crystal; symmetry; case; theory; remark; result
AlIn8As9; Cm, no. 8; intermediate pair; HISS; doubtful: it includes the strain energy of another functional's geometry; interaction energy of the pair (negative for attraction) -0.050 eV
CsCu3O2; P-3m1, no. 164; substitutional Mn impurity at the Cu site, 1/18 substitution; HISS; -; "calculated widest gap near the Fermi level 1.912 eV; calculated gap between filled and empty levels 1.912 eV; net spin moment of the cell 4 μB; largest spin moment on one atom 3.656 μB"
niobium monosulfide (NbS); P3m1, no. 156; substitutional Re impurity at the Nb site, 1/18 substitution; DFT-r2SCAN; -; density of states within about 0.4 eV of the Fermi level 0.573 states/eV per atom
Sc2S; P63mc, no. 186; -; DFT-PBEsol; -; density of states within about 0.4 eV of the Fermi level 0.936 states/eV per atom
lead sesquioxide (Pb2O3); R-3, no. 148; (11-20)-oriented surface, 8.6 Å thin film; DFT-PBEsol; -; "mean distance to the nearest neighbour 2.176 Å; distance between the film's outermost nuclei 7.526 Å; shortest distance between two atoms 2.114 Å"
Ta6W5Al; C2/m, no. 12; substitutional Zr impurity at the W site (site 3 of 3), 1/10 substitution; DFT-r2SCAN; -; substitution energy 1.00 eV
(100) BaIn2Ir4Sn4 surface; I-42m, no. 121; 10.6 Å thin film; DFT-HSE06; doubtful: it includes the strain energy of another functional's geometry; surface energy 1.75 J/m2
AgAuCu2F12; C2, no. 5; -; SevenNet-l3i5 (machine-learned potential); -; "transverse speed of sound in a polycrystal 1.868 km/s; elastic Debye temperature 265.3 K"
ordered Ca2AsBr0.5I0.5; R-3m, no. 166; -; PET-OMat-S (machine-learned potential); -; volume 30.2 Å³/atom
(10-10) Cr2Al surface; P-3m1, no. 164; 7.0 Å thin film; DFT-PBEsol; -; surface energy 3.35 J/m2
MgAgCl3; P-31m, no. 162; -; DFT-HSE06; -; calculated band gap 4.66 eV
Y2PtNiC; P4/mmm; neutral C vacancy, 30-atom cell, from the pure elements; DFT-HSE06; doubtful: it includes the strain energy of another functional's geometry; formation energy 0.48 eV